Calculated properties

ScNi5Ga7 (space group C2), neutral point defect Vac_Ni (next to 6 Ga and 4 Ni), 26-atom host supercell, chemical potentials taken from the elemental phases | DFT-LDA (remark: doubtful: it includes the strain energy of another functional's geometry) | E_form: 1.62 eV
Cs3Na3As2 (space group R-3m), neutral point defect Vac_Na, 32-atom host supercell, chemical potentials taken from the elemental phases | r2SCAN+D3(BJ) | E_form: 1.26 eV
La2Rh3ZnSi4 (space group P-4m2), neutral Zn vacancy, 40-atom cell, from the pure elements | HSE06 hybrid DFT (remark: doubtful: it includes the strain energy of another functional's geometry) | E_form: 1.46 eV
CeNiB4 (space group I4/mmm), neutral point defect Vac_Ni, 24-atom host supercell, chemical potentials taken from the elemental phases | r2SCAN+rVV10 | E_form: 2.50 eV
HfFePtAl (space group F-43m), neutral Hf vacancy, 32-atom cell, from the pure elements | r2SCAN+rVV10 | E_form: 2.17 eV
Sc3AlN2 (space group P63/mmc), neutral N vacancy, 48-atom cell, from the pure elements | DFT-LDA (remark: doubtful: it includes the strain energy of another functional's geometry) | E_form: 5.12 eV
YIrAsO (space group P4/nmm), neutral point defect N_i, 32-atom host supercell, chemical potentials taken from the elemental phases | MACE-MPA-0 (machine-learned potential) | E_form: 1.79 eV
Cs4Au2AsSb (space group Amm2), neutral point defect As_Sb, 32-atom host supercell, chemical potentials taken from the elemental phases | HSE06 hybrid DFT | E_form: 0.15 eV